Task: estimate the ωB97X-D3(BJ) result for gaseous HfCl(OMe)2⁻ (singlet, anion of: chlorodimethoxohafnium).
Answer: ZPE 2.245 eV

Task: estimate the ωB97X-D3(BJ) result for gaseous GeBr (name: bromogermylidyne radical).
Answer: ZPE 0.019 eV and harmonic vibrational frequency 309 cm-1

Task: estimate the ωB97X-D3(BJ) result for gaseous YCl3(NHMe2) (name: trichloro(dimethylamine)yttrium).
Answer: ZPE 2.693 eV

Task: estimate the ωB97X-D3(BJ) result for gaseous SF4Br⁺ (singlet, in loosely held pieces, cation of: bromotetrafluorosulfur).
Answer: ZPE 0.337 eV, min. harmonic vib. freq. 29 cm-1 and largest harmonic wavenumber 993 cm-1

Task: estimate the ωB97X-D3(BJ) result for gaseous Sn(SH)⁺ (singlet, cation of: (sulfanyl)tin).
Answer: ZPE 0.227 eV

Q: What does ωB97X-D3(BJ) give for gaseous AlMe(Me-amd)⁻ (singlet, anion of: (N,N'-dimethylacetamidinato)(methyl)aluminium)?
A: The ZPE is 4.504 eV.

Task: estimate the ωB97X-D3(BJ) result for gaseous FeCl2⁻ (quartet, anion of: iron dichloride).
Answer: ZPE 0.055 eV

Task: estimate the ωB97X-D3(BJ) result for gaseous VOBr3 (name: tribromooxovanadium).
Answer: ZPE 0.191 eV, min. harmonic vib. freq. 82 cm-1 and largest harmonic wavenumber 1187 cm-1